First-principles data

FePtCu2 (100) (I-4m2), 3.7 Å thick layer
functional: r2SCAN+rVV10
magnetic moment: 0.95 μB/atom

NaNdSe2 (R-3m)
functional: PBEsol+SOC
magnetic moment: 0.74 μB/atom

MgLa2VO6 (R-3)
functional: HSE06
magnetic moment: 0.10 μB/atom

VSe2 (P-6m2), sheet, 4 layers
functional: LDA
magnetic moment: 0.24 μB/atom

CrB-type manganese monoboride (100), 4.4 Å thick layer
functional: r2SCAN
magnetic moment: 1.43 μB/atom

AgTl2VCl6, (10-10) surface slab, around 12 Å in thickness, indices relative to the ordered structure's axes, outermost Cl exchanged for I
functional: r2SCAN
magnetic moment: 0.20 μB/atom

CoPd (10-10) (P-3m1), 9.1 Å thick layer
functional: WC
magnetic moment: 1.05 μB/atom

Fe13In3 (Amm2)
functional: PBEsol
magnetic moment: 1.91 μB/atom

Mn2NiAl3 (P4/mmm)
functional: HISS
magnetic moment: 1.14 μB/atom

RhPt2Zn (10-10) (R-3m), 7.9 Å thick layer
functional: r2SCAN+D3(BJ)
remark: doubtful
magnetic moment: 0.28 μB/atom

Ga2V2O7 (010) (C2/m), 8.5 Å thick layer
functional: r2SCAN+rVV10
magnetic moment: 0.18 μB/atom

MnGeCl4 (C2/m), 2D sheet, 2-layer slab
functional: PBEsol+SOC
magnetic moment: 0.83 μB/atom